Calculated properties

PBEsol ΔSCF on r2SCAN geometries predicts that a Zr-for-In substitution next to an In-site vacancy in cubic indium(III) oxide (charge -2, on the In site with 6 O at 2.18 Å and the In site with 6 O at 2.13 to 2.23 Å, atom: O with 3 In at 2.04 to 2.13 Å, 2.5 Å from the defect) (remark: such values missed their lab check) has an E_B(O 1s) − E_B(O 1s, perfect crystal) of -1.43 eV.
r2SCAN+rVV10 on r2SCAN geometries predicts that one impact of a neutral 15 eV Ar atom on amorphous SiO2 with 1.4 free OH per nm² (incident along the normal, aimed at a point 0.1 Å from the highest Si atom, on a line that passes 1.28 Å from O at the top and 1.96 Å from H 0.1 Å above the top, slab at 0 K, at the moment of the greatest force on the projectile) (remark: not checked against measurements; one trajectory, not a mean; a learned potential made the glass) has an E_pot relative to the resting slab plus the isolated projectile of 7.33 eV.
ωB97M-V//ωB97X-D3(BJ) gives the gas-phase dissociative ionization e⁻ + Te(NMe2)(OH) → Te(NMe2)⁺ + OH + 2 e⁻ (remark: not checked against measurements; spin-contaminated) an E_th (thermochemical, 0 K) of 10.23 eV.
HISS predicts that Au on Si's site in 4H-SiC (P63mc) (on the hexagonal site of Si, net spin 3 μB at charge 0 and 2 μB at charge -1) (remark: this method missed its lab check) has an acceptor ionization energy (1-/0) of 1.84 eV and an E_c − ε(1-/0) of 1.84 eV.
optB88-vdW//rev-vdW-DF2 predicts that the reaction Mo(N(CH3)2)4(g) + 8/7 HCHO(g) → Mo(s) + 24/7 HN(CH3)2(g) + 4/7 HCN(g) + 8/7 CO(g) + 4/7 CH3(g) (remark: this method missed its lab check, putting depositions too far uphill) has a ZPE-uncorrected reaction energy (electronic energies only) of 1.18 eV, a Gibbs reaction energy at 200 °C, all gases at 1 bar each of -1.57 eV, a Gibbs reaction energy at 300 °C, all gases at 1 bar each of -2.12 eV and a Gibbs reaction energy at 400 °C, all gases at 1 bar each of -2.66 eV.
optB88-vdW//rev-vdW-DF2 predicts that cyclo[CH(SiI2)CHCHCHCH] adsorbed on Si-terminated NbSi2(10-12) (remark: the same calculation in rev-vdW-DF2 missed its lab check; a bond is so stretched that an adsorbate may be little more than its pieces; some starts fell apart, so it may be short-lived) has a formation energy relative to HI(g), SiH4(g), CH4(g) and H2(g) of 2.32 eV.
r2SCAN-D4//ωB97X-D3(BJ) predicts that the gas-phase ion-pair formation e⁻ + WPhF5 → WF5⁻ + Ph⁺ + e⁻ (remark: not checked against measurements) has an E_th (thermochemical, 0 K) of 8.75 eV.
PBEsol ΔSCF on HSE06 geometries gives an O atom (bonded to 3 Hf at 2.03 to 2.11 Å; 5.2 Å into the amorphous HfO2 from the interface) in a stack of amorphous HfO2/amorphous SiO2 heterostructure (remark: atoms' shifts narrowly missed their lab check; one small model of the interface) an O 1s binding energy shift relative to the average inside the amorphous HfO2 of 0.31 eV, an initial-state shift ΔE_B of the O 1s level relative to its mean in the interior of the amorphous HfO2 of 0.25 eV and a core-hole screening contribution to the O 1s shift with respect to the average line in the interior of the amorphous HfO2 of 0.06 eV.